DFT results

TlUO3Cl (#11) / r²SCAN+rVV10 / NN U–O separation: 1.82 angstrom / NN Tl–O separation: 2.81 angstrom / NN O–Cl separation: 2.94 angstrom
GeTeSe (P1) / r²SCAN+rVV10 / NN Ge–Se separation: 2.36 angstrom / NN Ge–Te separation: 2.58 angstrom